According to r²SCAN, PtGeTe [P213] has a constant-volume specific heat capacity at 298 K of 0.180 J/g·K.
At the r²SCAN level, PdAg3F7 [Cm] shows a largest thickness-shear coupling k² of 17.8 %, a highest transverse thin-film piezoelectric coefficient e31,f of 0.96 C/m2 and an energy harvesting figure of merit in the optimum orientation of 9.4 GPa.